Calculated properties

Formula & Space group & Case & Functional & Remark & Result \\
\hline
indium(III) arsenide (InAs) & - & S on the As site (SAs), defects of charge +1, ignoring scattering from mobile carriers & HSE06 (partly with r²SCAN force constants) + T-matrix and Boltzmann transport & the same calculation in r2SCAN missed its lab check on dopants that give free carriers; the defect's scattering is probably a little low & κ$_{ph}$ (T = 300 K, n$_{def}$ = 1 × 10¹⁷ cm⁻³) 27.3 W m⁻¹ K⁻¹; κ$_{lat}$(300 K) at a defect concentration of 1×10¹⁸ cm⁻³ 27.2 W m⁻¹ K⁻¹; k$_{L}$ (300 K, defect conc. 1e19 cm⁻³) 26.7 W m⁻¹ K⁻¹; lattice thermal conductivity at 300 K for a defect concentration of 1 × 10²⁰ cm⁻³ 23.1 W m⁻¹ K⁻¹; lattice thermal conductivity at 300 K for a defect concentration of 1 × 10²¹ cm⁻³ 13.6 W m⁻¹ K⁻¹ \\
gas-phase dissociative ionization e⁻ + WF5(NEtMe) → WF5⁺ + NEtMe + 2 e⁻ & - & - & B2GP-PLYP-D3(BJ)//ωB97X-D3(BJ) & not checked against measurements & thermochemical threshold at 0 K 12.34 eV \\
bare Mo(110) surface & - & MoCl5 adsorbed on a full inhibitor layer of acetone (bound by acetone → C3H5O* + ½ H2; 4.6 per nm²), supercell area 1.54 nm², p$_{gas}$ = 10 Pa & transition-state theory on optB88-vdW//r²SCAN+rVV10 & not checked against measurements; each molecule is taken to wait as the bound ion; the adsorbed precursor is ionized, so this holds only at about one per cell; with estimated vibrations & log10(equilibrium coverage) of the molecularly adsorbed species at 400 °C, as a fraction of sites and with reactions neglected -1.3 \\
beta-Si3N4 & P63/m & interstitial H, charge +1, C3 symmetry, atom: the defect's H, with 1 N as neighbours & r2SCAN & - & H···N distance to the nearest acceptor that the N–H bond points toward 1.63 Å; N···N distance to the nearest acceptor that the N–H bond points toward 2.71 Å; angle at H between the donor N and the nearest acceptor (N) that the N-H group faces 180 deg \\
Si(100)-(2×1), with one OH and one H on each dimer, and every OH on the same side of the row & - & O atom (in a molecule with no bond to the surface; bonded to H and C; donating an H bond to O) of intact adsorbed HCOOH, coverage 0.85 per nm² & r²SCAN on r²SCAN+rVV10 geometries & at best metastable, as a reacted form is lower; less sure, as electrons probably drifted into a level that the hole pulls down & Bader atomic charge q(O) in the core-hole final state, hole charge counted -0.72 e; gain in QTAIM electron population of the adsorbate due to the core hole (exaggerates the charge transfer) 0.18 \\
TiN(100) (clean surface) & - & reaction [CH3O]* + Ru(tmm)(CO)3 → [CH3O]Ru(tmm)(CO)2* + CO (Ru(tmm)(CO)3 = tricarbonyl(trimethylenemethane)ruthenium) at a full inhibitor layer of trimethoxy(propyl)silane (bound by Si(nPr)(OMe)3 → SiC5H13O2* + CH3O*; 1.7 per nm²), 1.78 nm² of surface per supercell & optB88-vdW//r²SCAN+rVV10 & not checked against measurements; the separated products may be too high & reaction energy between isolated reactants and isolated products 1.07 eV \\
boron atom adsorbed on the (111) surface of rhodium & - & 1.8 B/nm², most stable site & BEEF-vdW on rescaled rev-vdW-DF2 geometries & the same calculation in rev-vdW-DF2 missed its lab check on pure metals & B chemisorption energy (gas ref. BH$_{3}$ − 3/2 H$_{2}$, exothermic negative) -1.02 eV \\
Ruddlesden-Popper Sr4Ti3O10 & - & (001) film clamped to the lattice of SrMoO3, space group Aea2 & r²SCAN+rVV10 & not checked against measurements; its symmetry isn't settled & calculated energy gap 2.39 eV \\
gas-phase dissociative ionization e⁻ + SiH(OMe)2 → Si(OMe)2⁺ + H + 2 e⁻ & - & - & PBE0-D3(BJ)//ωB97X-D3(BJ) & not checked against measurements & thermochemical threshold at 0 K 10.20 eV \\
outward H diffusion at NiAl(110) (Al/Ni termination) & - & 1.4 × 10¹⁴ H atoms/cm², from the preferred site 2.15–4.3 Å deep to the preferred subsurface site in the top 2.15 Å, tunneling not included & r²SCAN+rVV10 + harmonic transition-state theory on rescaled rev-vdW-DF2 geometries and vibrations & not checked against measurements & log10 k (k in s⁻¹) at 200 °C 8.1; log10 k (k in s⁻¹) at 300 °C 9.0; log10 k (k in s⁻¹) at 400 °C 9.6 \\
wurtzite-type Al$_{0.67}$Sc$_{0.33}$N(0001) capacitor with Ti-terminated TiN(111) electrodes at zero bias & - & 8 cation planes thick, ordered alloy with zigzag chains of the rarer cation, at -1% biaxial strain, rock-salt TiN strained to fit the film, abrupt single-domain model & PBEsol with a finer k-mesh on r²SCAN+rVV10 geometries & the same calculation in r2SCAN+rVV10 missed its lab check; the electrode is strained by up to 6.5%; includes any change in the interface's bonding & ΔΦ$_{B}$ for electrons (P away from electrode − P toward electrode) -1.02 eV \\
gas-phase dissociative electron attachment e⁻ + SnMe3(CH2tBu) → SnMe3 + CH2tBu⁻ & - & - & B2GP-PLYP-D3(BJ)//ωB97X-D3(BJ) & not checked against measurements & thermochemical threshold at 0 K 2.85 eV \\
homogeneous gas reaction in which Co(CO)$_{3}$ oxidatively adds SiH$_{2}$Cl$_{2}$ to afford Co(SiH$_{2}$Cl)Cl(CO)$_{3}$ & - & - & ωB97X-D3(BJ) & - & Hirshfeld stockholder charge of the first reactant's cobalt atom 0.06 e; R_Si–Cl (reacting bond in reactant 2) 2.04 Å; Mayer bond order in reactant 2 of the Si–Cl bond involved in the reaction 1.18; Hirshfeld (stockholder) charge of silicon in the second reactant 0.35 e \\
amorphous phase of InGaZnO$_{4}$ (270 K/ps quench) & - & In atom (bonded to 5 O; 3.92 Å from the defect) at interstitial H (charge -1; as a hydroxyl; nearest metals In at 2.5 Å, In at 2.5 Å, In at 2.8 Å, Zn at 2.8 Å and In at 3.0 Å) & r2SCAN & not checked against measurements; a learned potential made the glass; metals trap two of the electrons, and in HSE06 such forms are almost never as stable as charge +1; without the cell's charged background, about 0.2 eV higher per unit of positive charge; with the core hole its sign may differ & In 1s binding energy shift without final-state effects, relative to the In average in the defect-free film 0.00 eV; initial-state In 1s core-level binding energy shift relative to the same atom in the defect-free structure -0.41 eV \\
gas-phase dissociative electron attachment e⁻ + Si(SiMe3)Cl2 → Si(SiMe3)Cl + Cl⁻ & - & - & B2GP-PLYP-D3(BJ)//ωB97X-D3(BJ) & not checked against measurements & thermochemical threshold at 0 K 0.25 eV \\
cubic Y2O3 & Ia-3 & vacancy of Y, charge -2, spin 1/2, on the Y site with 6 O at a mean 2.28 Å, about C1 symmetry, nucleus: Y with 6 O at 2.23 to 2.32 Å, 2.3 Å from the atom with the most spin & PBEsol on HSE06 geometries & this charge is never the stable one & net unpaired spin inside the atomic Voronoi polyhedron -0.007 electrons \\
gaseous WOCl4(C2H4) & - & name: tetrachloro(ethylene)oxotungsten & ωB97X-D3(BJ) & - & narrowest Cl–W–Cl angle 88 deg; ∠(Cl–W–Cl)_max 163 deg; θ$_{min}$(Cl–W–O) 98 deg; max. bond angle Cl-W-O 102 deg \\
CH$_{3}$CHCHC* → CH$_{2}$CHCHC* + H* on Ni(111) & - & - & harmonic transition-state theory on optB88-vdW//rev-vdW-DF2 & the same calculation in rev-vdW-DF2 missed its lab check on barriers & decadic logarithm of the forward rate coefficient in s⁻¹ at 200 °C 8.0; decadic logarithm of the forward rate coefficient in s⁻¹ at 300 °C 8.8; decadic logarithm of the forward rate coefficient in s⁻¹ at 400 °C 9.3; log10 of the reverse rate constant in s⁻¹ at 300 °C, per site at unit coverages 6.3 \\
TiSi grain boundary (FeB structure type, asymmetric, 93°, planes ($\bar{1}$ $\bar{1}$ 0)/(1 4 $\bar{3}$)) & - & - & r2SCAN & a lower structure may exist & excess volume per area, ΔV/A 0.16 Å; minimum Si–Si separation 2.27 Å; shortest Si–Ti interatomic distance 2.38 Å; minimum Ti–Ti separation 2.62 Å \\
amorphous ternary oxide containing indium and zinc in a mole ratio of 2 to 1 & - & Zn atom (bonded to 4 O at 1.93 to 2.01 Å), pristine, quenched model 1 & r2SCAN & such values missed their lab check; a learned potential made the glass; the sign means little, as η is near 1 & ⁶⁷Zn NMR quadrupolar coupling parameter C_Q -18.2 MHz; quadrupole asymmetry parameter η 0.91 \\
rutile SnO2 & P42/mnm & La on Sn's site & HSE06 & less sure for a partly filled d or f shell; a lower state may be missing; the host's gap may be too narrow; not checked against measurements & (0/-1) charge transition level above the VBM 0.61 eV; (0/-1) charge transition level below the CBM 2.26 eV \\
F-covered amorphous Al$_{2}$O$_{3}$ (7.2 F atoms/nm²) & - & ligand transfer F* + TiCl4 → Cl* + TiFCl3, which hands Cl to a top Al atom (originally bonded to 2 O and 2 F), periodic surface cell, 1.11 nm² in area & r²SCAN+rVV10 & one patch of a glass that a learned potential made; the surface is metastable, as it has a lower form & bond distance of the new Cl–Al bond in the final state 2.08 Å \\
pristine MgO (100) facet & - & surface Mg atom (bonded to 5 O, and to F of the adsorbate; 2.2 Å below the adsorbate-free surface's top heavy atom) beside reacted CF2 (split into CO (with O from the slab, on Mg) and 2 × F (on Mg)), at a coverage of 0.71/nm² & r²SCAN ΔSCF on r²SCAN+rVV10 geometries & its lab check passed, but had no case like this; other products may be lower & XPS chemical shift of Mg 2p3/2 from the substrate component 0.32 eV; Mg 2p3/2 core-level shift excluding final-state screening, relative to the same line of the substrate 0.26 eV; Mg 2p3/2 final-state shift vs. the substrate line 0.06 eV \\
gas-phase dissociative ionization e⁻ + HfCp2(NH2)2 → HfCp(NH2)2 + Cp⁺ + 2 e⁻ & - & - & PBE0-D3(BJ)//ωB97X-D3(BJ) & not checked against measurements & thermochemical threshold at 0 K 12.08 eV \\